DFT results

Q: What does r2SCAN+rVV10 give for Cd2SnSe4 [I-4]?
A: The density is 5.55 g cm⁻³, the energy relative to competing phases is 13 meV/atom and the E_coh is 3.01 eV atom⁻¹.

Q: What does DFT-r2SCAN give for Ge2SSc3 [Immm]?
A: The density is 4.34 g cm⁻³, the energy relative to competing phases is 77 meV/atom and the N(E_F) is 0.41 per eV per atom.

Task: estimate the DFT-r2SCAN result for Cr3RbS5 [C2/m].
Answer: density 3.78 g cm⁻³, energy relative to competing phases -14 meV/atom and E_coh 4.07 eV atom⁻¹

Task: estimate the DFT-r2SCAN result for Au2Ga2Zn [P63/mmc].
Answer: density 10.71 g cm⁻³, energy relative to competing phases 37 meV/atom, E_coh 2.99 eV atom⁻¹ and N(E_F) 0.32 per eV per atom

Task: estimate the DFT-r2SCAN result for Cu2GaSr [R-3m].
Answer: density 5.70 g cm⁻³, energy relative to competing phases -19 meV/atom, E_coh 3.38 eV atom⁻¹ and N(E_F) 0.45 per eV per atom

Q: What does r2SCAN+rVV10 give for ordered GeTe0.75Se0.25 [P2/c]?
A: The density is 6.04 g cm⁻³, the energy relative to competing phases is 60 meV/atom and the E_coh is 3.36 eV atom⁻¹.

Q: What does DFT-r2SCAN give for AgBi3Zr5 [P63/mcm]?
A: The density is 9.73 g cm⁻³, the energy relative to competing phases is -38 meV/atom, the E_coh is 4.66 eV atom⁻¹ and the N(E_F) is 0.46 per eV per atom.

Q: What does DFT-r2SCAN give for CoF4Rb2 [I4/mmm]?
A: The density is 4.35 g cm⁻³, the energy relative to competing phases is -21 meV/atom and the E_coh is 4.09 eV atom⁻¹.

Q: What does DFT-r2SCAN give for F6Rb3Y [I4/mmm]?
A: The density is 3.25 g cm⁻³, the energy relative to competing phases is 113 meV/atom and the E_coh is 4.62 eV atom⁻¹.

Task: estimate the r2SCAN+rVV10 result for Hf2ZrGeO8 [I-42m].
Answer: density 8.32 g cm⁻³, energy relative to competing phases 9 meV/atom and E_coh 7.21 eV atom⁻¹

Task: estimate the DFT-r2SCAN result for AlKO2 [Fd-3m].
Answer: density 2.56 g cm⁻³, energy relative to competing phases 80 meV/atom and E_coh 5.26 eV atom⁻¹

Experiment gives CaO4Se (I41/a) a density of 3.93 g/cm³ (tetragonal).
Task: estimate the DFT-r2SCAN result for CaO4Se [I41/a].
Answer: density 4.09 g cm⁻³, energy relative to competing phases -111 meV/atom and E_coh 4.48 eV atom⁻¹